At the r²SCAN+rVV10//rev-vdW-DF2 level, a CH3COCHCOCH3 adsorbate layer on the iridium (211) surface (1.09 nm² cell, acac: acetylacetonate) (remark: not checked against measurements; a forced packing, past saturation) shows an adsorbate formation energy, averaged over all adsorbates at 4.6/nm², with respect to CH₄(g), H₂O(g) and H₂(g) of 5.26 eV.
At the rev-vdW-DF2 level, an adlayer of EtCp on Si-terminated CoSi2(111) (1.49 nm² cell) (remark: not checked against measurements; lies above a mixture of thinner and denser layers in rev-vdW-DF2) shows an average formation energy per adsorbate at a coverage of 3.4 nm⁻², relative to gas-phase CH₄ and H₂ of 6.67 eV.